Simulation summary

With a mean-field microkinetic model on optB88-vdW//rev-vdW-DF2 (worse than guessing on published processes), we obtain for thermal ALD of Ru on Ru(10-11) from Ru(acac)3, then O3, then H2 (doses: 10 Pa for 2 s then 100 Pa for 10 s then 100 Pa for 10 s, with 5 s purges, acac: acetylacetonate) (remark: this model missed its lab check; the precursor already loosens a ligand as it lands; the model has no sink for the precursor's carbon, so any that stays limits growth; saturation is unsure, as dense layers rebuild the surface; no growth of Ru; that may be false, as this functional puts deposition too far uphill) a net per-cycle Ru growth at 100 °C of 0.0086 atoms/nm².